r²SCAN predicts that CaCoAs (space group P4/nmm) has a bulk modulus of 66 GPa.

r²SCAN predicts that Ba2Cu3AuAs4 (space group P-4m2) has a bulk modulus of 75 GPa.

r²SCAN gives NiPt2Ge4 (space group R-3m) a bulk modulus of 141 GPa.

r²SCAN predicts that La7RhPt4 (space group Cm) has a bulk modulus of 58 GPa.

r²SCAN predicts that ZrMo2O8 (space group Pmn21) has a bulk modulus of 58 GPa. As measured, ZrMo2O8 (α, P-31c) has a bulk modulus of 17 GPa.

r²SCAN predicts that Fe5Ni4 (space group I4/mmm) has a bulk modulus of 192 GPa.

r²SCAN gives FeIr (space group Cm) a bulk modulus of 236 GPa.

r²SCAN+rVV10 gives Co3IrTe8 (space group C2/m) a bulk modulus of 56 GPa.

r²SCAN gives Zr2Co2Ag (space group P4/mbm) a bulk modulus of 128 GPa.

r²SCAN predicts that Zr3Pd3ZnIn2 (space group Amm2) has a bulk modulus of 134 GPa.

r²SCAN gives Y3Fe2B2N3 (space group I4/mmm) a bulk modulus of 167 GPa.

r²SCAN+rVV10 gives CaSnSe2 (space group P4/mmm) a bulk modulus of 55 GPa.